Simulation summary

α-cristobalite SiO2(101) with 4.9 single silanols per nm², band of the torsion of OH bonded to Si (one mode per cell) at the reacting site after the step O-SiMe3* + SiH(NMe2)3 → O-SiH(NMe2)2* + SiMe3(NMe2) (earlier: SiMe3(NMe2) binds at O-H and loses NMe2 as HNMe2), 1.6 nm² cell by rev-vdW-DF2 (remark: such values missed their lab check in r2SCAN+rVV10; the product may have lower forms) → harmonic frequency ω 1005 cm^-1